Computed values

| formula | symmetry | case | method | remark | result |
|---|---|---|---|---|---|
| orthorhombic SrPd4B | Pnma | relaxed using the r2SCAN functional, b the shortest axis and c the longest | hybrid DFT (HSE06) | - | specific Sharvin conductance, (111) plane 0.329 ×10¹⁵ S/m² |
| trigonal Rb2Hg7 | P-3m1 | cell and coordinates from the r²SCAN meta-GGA | LAK | - | specific Sharvin conductance, (0001) plane 0.234 ×10¹⁵ S/m²; specific Sharvin conductance, (10-10) plane 0.226 ×10¹⁵ S/m²; specific Sharvin conductance, (11-20) plane 0.230 ×10¹⁵ S/m²; specific Sharvin conductance, (10-11) plane 0.242 ×10¹⁵ S/m² |
| D024 TiPd3 | - | cell and coordinates from the r²SCAN meta-GGA | r²SCAN + SOC | - | specific Sharvin conductance, (0001) plane 0.248 ×10¹⁵ S/m²; specific Sharvin conductance, (10-10) plane 0.174 ×10¹⁵ S/m²; specific Sharvin conductance, (11-20) plane 0.176 ×10¹⁵ S/m²; specific Sharvin conductance, (10-11) plane 0.191 ×10¹⁵ S/m² |
| orthorhombic Y3WB7 | Cmcm | r²SCAN meta-GGA geometry, axes labelled b, c, a from longest to shortest | hybrid DFT (HSE06) | - | specific Sharvin conductance, (001) plane 0.0845 ×10¹⁵ S/m²; specific Sharvin conductance, (100) plane 0.113 ×10¹⁵ S/m²; specific Sharvin conductance, (010) plane 0.0843 ×10¹⁵ S/m²; specific Sharvin conductance, (110) plane 0.113 ×10¹⁵ S/m²; specific Sharvin conductance, (101) plane 0.112 ×10¹⁵ S/m²; specific Sharvin conductance, (011) plane 0.0865 ×10¹⁵ S/m² |
| tetragonal LiLaBi2 | P4/nmm | cell and coordinates from the r²SCAN meta-GGA | DFT (r2SCAN) | without dispersion, so weakly bound layers or chains may lie too far apart | specific Sharvin conductance, (001) plane 0.0898 ×10¹⁵ S/m²; specific Sharvin conductance, (100) plane 0.352 ×10¹⁵ S/m²; specific Sharvin conductance, (110) plane 0.309 ×10¹⁵ S/m²; specific Sharvin conductance, (101) plane 0.329 ×10¹⁵ S/m²; specific Sharvin conductance, (111) plane 0.299 ×10¹⁵ S/m² |
| Heusler Cu2TiAl | - | - | r²SCAN + SOC | not checked against measurements | specific Sharvin conductance, (001) plane 0.604 ×10¹⁵ S/m²; specific Sharvin conductance, (110) plane 0.646 ×10¹⁵ S/m²; specific Sharvin conductance, (111) plane 0.691 ×10¹⁵ S/m²; direction-averaged specific Sharvin conductance 0.654 ×10¹⁵ S/m² |
| trigonal Pb2Bi2Te5 | P-3m1 | cell and coordinates from the r²SCAN meta-GGA | LAK | without dispersion, so weakly bound layers or chains may lie too far apart; its Fermi surface is small, so slight doping could change this greatly; it has a gap, or nearly one, in some functional, so may be no metal | specific Sharvin conductance, (0001) plane 0.0112 ×10¹⁵ S/m²; specific Sharvin conductance, (10-10) plane 0.0214 ×10¹⁵ S/m²; specific Sharvin conductance, (11-20) plane 0.0216 ×10¹⁵ S/m²; specific Sharvin conductance, (10-11) plane 0.0210 ×10¹⁵ S/m² |
| orthorhombic LuNiC2 | Amm2 | - | DFT (r2SCAN) | not checked against measurements; the lattice has imaginary phonons at 295 K in one or more functionals | specific Sharvin conductance, (111) plane 0.432 ×10¹⁵ S/m²; direction-averaged specific Sharvin conductance 0.356 ×10¹⁵ S/m² |
| tetragonal Os2Al3 | I4/mmm | cell and coordinates from the r²SCAN meta-GGA | DFT (PBEsol) | - | specific Sharvin conductance, (001) plane 0.235 ×10¹⁵ S/m²; specific Sharvin conductance, (100) plane 0.559 ×10¹⁵ S/m²; specific Sharvin conductance, (110) plane 0.588 ×10¹⁵ S/m²; specific Sharvin conductance, (101) plane 0.549 ×10¹⁵ S/m²; specific Sharvin conductance, (111) plane 0.584 ×10¹⁵ S/m² |
| rock-salt lanthanum antimonide | - | cell and coordinates from the r²SCAN meta-GGA | LAK | without dispersion, so weakly bound layers or chains may lie too far apart; its Fermi surface is small, so slight doping could change this greatly | specific Sharvin conductance, (001) plane 0.0239 ×10¹⁵ S/m²; specific Sharvin conductance, (110) plane 0.0250 ×10¹⁵ S/m²; specific Sharvin conductance, (111) plane 0.0254 ×10¹⁵ S/m² |
| cubic Zr3Cu2Zn | Fd-3m | cell and coordinates from the r²SCAN meta-GGA | r²SCAN + SOC | - | specific Sharvin conductance, (001) plane 0.402 ×10¹⁵ S/m²; specific Sharvin conductance, (110) plane 0.399 ×10¹⁵ S/m²; specific Sharvin conductance, (111) plane 0.403 ×10¹⁵ S/m² |
| CrB-type vanadium monoboride | - | r2SCAN-relaxed structure, c < a < b | hybrid DFT (HSE06) | - | specific Sharvin conductance, (001) plane 0.564 ×10¹⁵ S/m²; specific Sharvin conductance, (100) plane 0.432 ×10¹⁵ S/m²; specific Sharvin conductance, (010) plane 0.546 ×10¹⁵ S/m²; specific Sharvin conductance, (110) plane 0.447 ×10¹⁵ S/m²; specific Sharvin conductance, (101) plane 0.504 ×10¹⁵ S/m²; specific Sharvin conductance, (011) plane 0.564 ×10¹⁵ S/m² |
| orthorhombic ScRhSi2 | Pnma | relaxed using the r2SCAN functional, b the shortest axis and c the longest | r²SCAN + SOC | - | specific Sharvin conductance, (111) plane 0.235 ×10¹⁵ S/m² |
| Heusler Cu2TiIn | - | cell and coordinates from the r²SCAN meta-GGA | hybrid DFT (HSE06) | - | specific Sharvin conductance, (001) plane 0.562 ×10¹⁵ S/m²; specific Sharvin conductance, (110) plane 0.596 ×10¹⁵ S/m²; specific Sharvin conductance, (111) plane 0.636 ×10¹⁵ S/m² |
| orthorhombic CaPdAl | Pbcm | r2SCAN-relaxed structure, c < a < b | LAK | - | specific Sharvin conductance, (001) plane 0.358 ×10¹⁵ S/m²; specific Sharvin conductance, (100) plane 0.201 ×10¹⁵ S/m²; specific Sharvin conductance, (010) plane 0.444 ×10¹⁵ S/m²; specific Sharvin conductance, (110) plane 0.328 ×10¹⁵ S/m²; specific Sharvin conductance, (101) plane 0.293 ×10¹⁵ S/m²; specific Sharvin conductance, (011) plane 0.383 ×10¹⁵ S/m² |
| orthorhombic WCoB | Pnma | relaxed using the r2SCAN functional, b the shortest axis and c the longest | DFT (PBEsol) | - | specific Sharvin conductance, (001) plane 0.158 ×10¹⁵ S/m²; specific Sharvin conductance, (100) plane 0.169 ×10¹⁵ S/m²; specific Sharvin conductance, (010) plane 0.237 ×10¹⁵ S/m²; specific Sharvin conductance, (110) plane 0.222 ×10¹⁵ S/m²; specific Sharvin conductance, (101) plane 0.170 ×10¹⁵ S/m²; specific Sharvin conductance, (011) plane 0.231 ×10¹⁵ S/m² |
| cubic YRh3C | Pm-3m | cell and coordinates from the r²SCAN meta-GGA | DFT (PBEsol) | - | specific Sharvin conductance, (001) plane 0.109 ×10¹⁵ S/m²; specific Sharvin conductance, (110) plane 0.0956 ×10¹⁵ S/m²; specific Sharvin conductance, (111) plane 0.0960 ×10¹⁵ S/m² |
| LiPdGa2 | Fm-3m | r2SCAN structure | LAK | - | specific Sharvin conductance, (001) plane 0.637 ×10¹⁵ S/m²; specific Sharvin conductance, (110) plane 0.655 ×10¹⁵ S/m²; specific Sharvin conductance, (111) plane 0.687 ×10¹⁵ S/m² |
| Ru2Si | Pnma | r2SCAN structure, axes b < a < c | LAK | - | specific Sharvin conductance, (001) plane 0.541 ×10¹⁵ S/m²; specific Sharvin conductance, (100) plane 0.491 ×10¹⁵ S/m²; specific Sharvin conductance, (010) plane 0.763 ×10¹⁵ S/m²; specific Sharvin conductance, (110) plane 0.657 ×10¹⁵ S/m²; specific Sharvin conductance, (101) plane 0.539 ×10¹⁵ S/m²; specific Sharvin conductance, (011) plane 0.707 ×10¹⁵ S/m² |
| B19 WIr | Pmma | relaxed using the r2SCAN functional, b the shortest axis and c the longest | hybrid DFT (HSE06) | - | specific Sharvin conductance, (001) plane 0.753 ×10¹⁵ S/m²; specific Sharvin conductance, (100) plane 0.976 ×10¹⁵ S/m²; specific Sharvin conductance, (010) plane 0.985 ×10¹⁵ S/m²; specific Sharvin conductance, (110) plane 1.03 ×10¹⁵ S/m²; specific Sharvin conductance, (101) plane 0.918 ×10¹⁵ S/m²; specific Sharvin conductance, (011) plane 0.970 ×10¹⁵ S/m² |
| W3CoB3 | Cmcm | r2SCAN structure, axes a < b < c | r²SCAN + SOC | - | specific Sharvin conductance, (111) plane 0.332 ×10¹⁵ S/m² |
| γ-TiH | P42/mmc | r2SCAN structure | hybrid DFT (HSE06) | the lattice has imaginary phonons at 295 K in one or more functionals | specific Sharvin conductance, (001) plane 0.569 ×10¹⁵ S/m²; specific Sharvin conductance, (100) plane 0.269 ×10¹⁵ S/m²; specific Sharvin conductance, (110) plane 0.273 ×10¹⁵ S/m²; specific Sharvin conductance, (101) plane 0.402 ×10¹⁵ S/m²; specific Sharvin conductance, (111) plane 0.358 ×10¹⁵ S/m² |
| tetragonal LaC2 | I4/mmm | r2SCAN structure | LAK | - | specific Sharvin conductance, (001) plane 0.700 ×10¹⁵ S/m²; specific Sharvin conductance, (100) plane 0.551 ×10¹⁵ S/m²; specific Sharvin conductance, (110) plane 0.515 ×10¹⁵ S/m²; specific Sharvin conductance, (101) plane 0.594 ×10¹⁵ S/m²; specific Sharvin conductance, (111) plane 0.548 ×10¹⁵ S/m² |
| Pt5AgSi | P4/mmm | - | TASK | not checked against measurements | specific Sharvin conductance, (001) plane 0.878 ×10¹⁵ S/m²; specific Sharvin conductance, (100) plane 0.860 ×10¹⁵ S/m²; specific Sharvin conductance, (110) plane 0.850 ×10¹⁵ S/m²; specific Sharvin conductance, (101) plane 0.903 ×10¹⁵ S/m²; specific Sharvin conductance, (111) plane 0.857 ×10¹⁵ S/m²; direction-averaged specific Sharvin conductance 0.887 ×10¹⁵ S/m² |